Simulation summary

Compound; Space group; Case; Method; Result
Rh-Cu-Al compound Rh5CuAl6; Immm; (001) surface, 19.1 Å film; PBEsol; work function φ 4.81 eV
(10-10) C14 ReBe2 surface; -; 3.8 Å film; PBEsol; mean density of states in a window of roughly ±0.2 eV centred on EF 0.602 states/eV per atom
silver thallium aluminum sulfide Ag2TlAlS4; I-4; point defect Zn_Ag (site 1 of 2), 1 in 8; HSE06; "calculated largest spacing between adjacent energy levels near the Fermi level 1.418 eV; calculated energy gap between occupied and unoccupied states 0.000 eV"
potassium gadolinium telluride KGdTe4; P4/nbm; (100) surface, 10.1 Å film; r2SCAN; calculated bandgap 1.11 eV
WRh3; Pmmn; -; vdW-DF-cx; mean density of states in a window of roughly ±0.2 eV centred on EF 0.839 states/eV per atom
Pt-Sn compound PtSn4; Ccce; -; r2SCAN; E_f -0.22 eV/atom
calcium magnesium mercury oxide CaMg2Hg3O6; C2/m; -; r2SCAN; "longitudinal sound speed in the polycrystalline material 4.147 km s⁻¹; speed of sound (shear waves, polycrystal) 1.848 km s⁻¹; Debye temperature from elastic constants 254.5 K"
Sb2Te5; -; neutral point defect Sb_Te (4-fold site) in a sheet, 35-atom cell; r2SCAN; "calculated largest spacing between adjacent energy levels near the Fermi level 0.721 eV; calculated energy gap between occupied and unoccupied states 0.035 eV"